AM05 predicts that rhombohedral Sc<sub>4</sub>Co<sub>3</sub> (space group No. 166) (on the lattice of Sc4Ir3) has a calculated bandgap of 0.00 eV.